Task: estimate the r2SCAN+U result for Ni4AmO8 in C2/m, #12.
Answer: net spin moment 0.69 μB per atom

Task: estimate the r2SCAN result for Ba2Sr in P-3m1.
Answer: net spin moment 0.00 μB per atom